First-principles data

S2SeSn3 [P-3m1], +1% [11-20] uniaxial strain, lateral dimensions fixed
functional: r²SCAN
energy difference ΔE with respect to the unstrained lattice: 0.736 meV atom⁻¹
stress along the uniaxial loading direction (positive for tension): 0.961 GPa